At the r2SCAN+rVV10//rev-vdW-DF2 level, the reaction TiCp(NH)Cl2* → TiCpNCl2* + H* on N/Ti-terminated TiN(100) (remark: the same calculation in rev-vdW-DF2 missed its lab check) shows a reaction barrier measured from the adsorbed reactant of 1.06 eV.
According to r2SCAN, non-crystalline In-W-Zn oxide with In, W and Zn in a 3:1:2 molar ratio (remark: a learned potential made the glass; not checked against measurements) has a mean atomic charge of In from Bader analysis of 1.96 e, a mean atomic charge of W from Bader analysis of 3.07 e, a mean atomic charge of Zn from Bader analysis of 1.33 e and a mean atomic charge of O from Bader analysis of -1.22 e.
According to LDA on r2SCAN+rVV10 geometries, a free-standing (201) film of 8 cation layers cut from antipolar orthorhombic (Pbca) HfO2 (indexed on a 10.0 × 5.2 × 5.0 Å cell, bare) (remark: not checked against measurements) has a surface energy γ (mean of both faces) of 1.85 J/m^2, a relative energy ΔE referenced to monoclinic P21/c bulk of 563.6 meV per cation, a parent bulk phase energy with the monoclinic (P21/c) bulk set to zero of 28.9 meV per cation and a magnitude of the vacuum-level step across the film of 0.00 eV.
At the r2SCAN+rVV10 level, an F atom (in ClF, which has no bond to the surface; bonded to Cl) of reacted ClF3 (split into ClF (with no bond to the surface), CH3F (with CH3 from the slab, with no bond to the surface) and F (on Si)) on CH3-functionalized a-SiO2 with 4.1 Si-CH3 sites per nm² (adsorbed at a surface density of 0.69 × 10¹⁴ per cm²) (remark: one small patch, and a learned potential made the glass; other products may be lower) shows a fluorine–chlorine bond length of 1.64 Å and a height along the surface normal, measured from the adsorbate-free slab's topmost heavy atom of 0.8 Å.
According to harmonic transition-state theory on r2SCAN+rVV10//rev-vdW-DF2, the decomposition of adsorbed Ir(cyclo[C(CH2)CHCHCHCH])(1,3-cyclohexadiene) to adsorbed Ir(1,3-cyclohexadiene) and adsorbed cyclo[C(CH2)CHCHCHCH] on the (211) surface of iridium (chd: 1,3-cyclohexadiene) (remark: the same calculation in rev-vdW-DF2 missed its lab check on barriers; a pose with a barely broken bond is lower; an earlier saddle may be higher) has a lg(k_fwd/s⁻¹) at 200 °C of 11.6, a lg(k_fwd/s⁻¹) at 300 °C of 11.9 and a lg(k_fwd/s⁻¹) at 400 °C of 12.2.
According to r2SCAN+rVV10, Mo(C6H6)2 adsorbed on amorphous Al2O3 with 7.2 OH per 100 Å² of surface (slab cell with a surface area of 1.11 nm²) (remark: one patch of a glass that a learned potential made; the slab has a lower form) has a dipole moment change per cell upon adsorption (positive end outward = positive) of 0.18 e Å, a zero-point energy correction to the adsorption energy of 0.04 eV and an entropy change upon adsorption within the harmonic approximation, T = 250 °C, p = 1 bar of -163 J/(mol K).
At the harmonic transition-state theory on optB88-vdW//rev-vdW-DF2 level, CCHCHCHC(a) → CHCHCHC(a) + C(a) on the ruthenium (0001) surface (remark: the same calculation in rev-vdW-DF2 missed its lab check on barriers) shows a lg(k_fwd/s⁻¹) at 200 °C of -4.0, a lg(k_fwd/s⁻¹) at 300 °C of -1.0, a lg(k_fwd/s⁻¹) at 400 °C of 1.1 and a log10(k_rev/s⁻¹) at 300 °C, per site at unit coverages of 1.7.
At the transition-state theory on RPBE//r2SCAN+rVV10 level, the etch step (*Ge)2(*SiF)GeF + HF(g) → (*Ge)2GeF2 + *SiHF (HF breaking the Ge-Si dimer bond) on Si0.5Ge0.5(100)-(2×1) surface, each dimer atom capped by one F (A = 1.22 nm² per surface cell) (remark: r2SCAN+rVV10 missed its lab check on barriers; one random arrangement of the alloy) shows a lg(r/s⁻¹) per free surface site at 25 °C, starting from the gas at a pressure of 1 Torr of -20.8, a lg(r/s⁻¹) per free surface site at 250 °C, starting from the gas at a pressure of 1 Torr of -10.5 and a lg(r/s⁻¹) per free surface site at 600 °C, starting from the gas at a pressure of 1 Torr of -4.9.
At the PBEsol level, substoichiometric polar Pca2_1 HfO2 with uncompensated oxygen vacancies occupying 3.12% of the O sublattice (monodomain (001) epilayer, biaxial strain ε∥ = -2%, Hf32O62 cell, longest lattice axis as 1, direction of P from the fluorite parent as 3) (remark: not checked against measurements) shows an elastic stiffness C11 of 445 GPa, an elastic stiffness C22 of 390 GPa, an elastic stiffness C33 of 393 GPa, an elastic stiffness C23 of 143 GPa, an elastic stiffness C13 of 140 GPa and an elastic stiffness C12 of 196 GPa.
At the PBEsol level, the point defect Ni_i in GaAs (gallium arsenide) (charge state q = 0) (remark: rough, as an atom is too loosely held to be harmonic) shows a smallest eigenvalue of the on-site force-constant matrix of Ni of 1.1 eV/Å², an on-site force constant of Ni along the intermediate principal axis of 4.8 eV/Å² and a largest eigenvalue of the on-site force-constant matrix of Ni of 4.8 eV/Å².
At the rev-vdW-DF2 level, a 5-layer stack of BN in Ab Ca Ab Ba Ac stacking (sites lettered from the bottom, anions in capitals) (remark: not checked against measurements) shows a vacuum-aligned VBM (upper-side vacuum) of -5.809 eV and a conduction band edge Ec relative to the vacuum level on the upper side of -1.645 eV.
At the a mean-field microkinetic model on optB88-vdW//rev-vdW-DF2 (worse than guessing on published processes) level, three-step thermal Rh ALD on Rh(111) (Rh(Me-amd)(CO)2 → HI → H2) (doses: 10 Pa for 2 s then 100 Pa for 10 s then 100 Pa for 10 s, with 5 s purges, Me-amd: N,N'-dimethylacetamidinate) (remark: this model missed its lab check; the model has no sink for the precursor's carbon, so any that stays limits growth; unlimited, CVD-like growth from an endless supply of gas, with solid C favoured) shows a net Rh deposition per ALD cycle at 300 °C of 3.3 atoms/nm² and a net Rh deposition per ALD cycle at 400 °C of 36 atoms/nm².